Calculated properties

At the RPBE level, Si dangling bond with two Si and one O back bonds near the Si(001)/HfO₂ interface (0.6 Å into the Si from interface 2, the lower (001) face of Si against HfO2, total charge 0, reaction: among the atoms of Si-F + H2O, a step that breaks Si-F, Hf-O, O-Hf, Hf-O and O-H and forms Si-O, O-Hf, O-H, Hf-F and Hf-O) (remark: one path at one site in one model; a more direct path may be much lower; an end point may not be fully relaxed; not checked against measurements) shows an E_TS − [E(neutral passivated site) + E(H₂O, gas)] of 1.66 eV.
According to r2SCAN meta-GGA, a Ga dangling bond (backed by three N) near the interface of Al2O3 on Al0.25Ga0.75N(0001) (0.9 Å into the Al0.25Ga0.75N from interface 1, the Ga face, (0001), of Al0.25Ga0.75N against Al2O3, total charge 0, reaction: among the atoms of Ga-F + H2O, a step that breaks Ga-F, O-Al, Al-F and O-H and forms O-H, Al-O and Al-F) (remark: one path at one site in one model; a more direct path may be much lower; not checked against measurements) has an E_TS − [E(neutral passivated site) + E(H₂O, gas)] of 1.26 eV.
According to r2SCAN meta-GGA, a Si dangling bond back-bonded to three C atoms near the SiO₂/4H-SiC(112̄0) interface (0.8 Å into the 4H-SiC from interface 1, total charge 0, reaction: Si-H + H2O → Si-OH + H2) (remark: one path at one site in one model; more than one step, with one saddle converged; not checked against measurements) has an E_TS − [E(neutral passivated site) + E(H₂O, gas)] of 1.37 eV.